Q: What does optB88-vdW on rev-vdW-DF2 geometries give for an ordered monolayer of the phosphonic acid C7H9O3P (R-PO(OH)2 → RPO3H* + ½ H2, R = benzyl) on clean (100) facet of TiN (4.48 molecules/nm², 2 per cell) (remark: not checked against measurements; noisy by about 0.05 eV)?
A: The WF of the uncoated surface is 3.18 eV.

Task: estimate the r2SCAN+rVV10 on rev-vdW-DF2 geometries result for an ordered monolayer of the carboxylic acid C7H5F9O2 (R-COOH → RCOO* + ½ H2, R = 1H,1H,2H,2H-perfluorohexyl) on adsorbate-free Au(111) surface (3.43 molecules/nm², 1 per cell) (remark: not checked against measurements; without the herringbone reconstruction).
Answer: grafting energy per molecule from the vapour onto the ungrafted surface (favourable when negative) -0.32 eV and WF of the uncoated surface 5.28 eV

Q: What does HSE06 hybrid DFT give for a complex of an Al dopant on a Hf site and an Al dopant on a Hf site (Al(Hf)–Al(Hf)) in monoclinic HfO2 (P21/c) (charge -1, spin 1/2, about C1 symmetry, nucleus: O with 1 Al at 1.95 Å and 2 Hf at 2.01 to 2.03 Å, 2.54 Å from the atom with the most spin) (remark: this charge is never the stable one)?
A: The PAW-sphere p spin population of the atom is 0.029 electrons.

Q: What does transition-state theory with Eckart tunneling on r2SCAN-D4//ωB97X-D3(BJ) give for the gas-phase oxidative addition Cu(hfac) + CH3CH2I → Cu(C2H5)(hfac)I (hfac: hexafluoroacetylacetonate) (remark: the same calculation in ωB97M-V missed its lab check on rates; overstated, as the saddle lies below the reactants; may be far slower at low pressure; backside and radical paths weren't searched)?
A: The log₁₀ of the second-order rate constant (cm³ molecule⁻¹ s⁻¹) in the infinite-pressure limit at 100 °C is -9.7, the log₁₀ of the second-order rate constant (cm³ molecule⁻¹ s⁻¹) in the infinite-pressure limit at 200 °C is -9.6, the log₁₀ of the second-order rate constant (cm³ molecule⁻¹ s⁻¹) in the infinite-pressure limit at 300 °C is -9.6 and the log₁₀ of the second-order rate constant (cm³ molecule⁻¹ s⁻¹) in the infinite-pressure limit at 400 °C is -9.5.